Computed values

Sn2GeSi3C6 in No. 189 was studied in hybrid DFT (HSE06) (remark: doubtful: it includes the strain energy of another functional's geometry), where its energy of mixing ΔE_mix (reference states: GeSiC2 and SnSiC2, both in space group P-6m2) equals -27.26 meV per atom.